Computed values

Pd2TeSeS2 [P1], P1 order with 67% unlike pairs / PET-MAD-S 1.6 (machine-learned potential) (remark: doubtful: it relaxed to a cell whose proportions differ from the given one's by over 8%) / ΔE relative to the P21 configuration -1.768 meV atom⁻¹
CoPtAl2 [R3, #146] / HISS (remark: doubtful: it includes the strain energy of another functional's geometry) / ΔE relative to the P21 configuration 273.3 meV atom⁻¹